DFT results

crystal, space group, case, method, remark, smallest-magnitude principal value of the ¹⁷⁷Hf hyperfine tensor [MHz], ¹⁷⁷Hf HFC principal value Aii (second largest in magnitude) [MHz], hafnium-177 hyperfine interaction tensor eigenvalue farthest from zero [MHz]
monoclinic hafnium dioxide, -, "Sc–Y defect pair (Sc_Hf–Y_Hf), charge -1, spin 1/2, about C1 symmetry, nucleus: Hf with 7 O at 2.03 to 2.22 Å, 2.22 Å from the atom with the most spin", HSE06 hybrid DFT, this charge is never the stable one; the isotropic part lacks core polarization, -13.7, -14.5, -16.1
HfZrO4, Pc, "Y on Hf's site, polar orthorhombic phase, Hf and Zr in alternate (001) planes, charge +1, spin 1, about C1 symmetry, nucleus: Hf with 7 O at 2.01 to 2.20 Å, 2.2 Å from the atom with the most spin", HSE06 hybrid DFT, "a lower, rearranged state exists; the defect's images may have set the spin's place; the isotropic part lacks core polarization", -13.8, -14.4, -15.3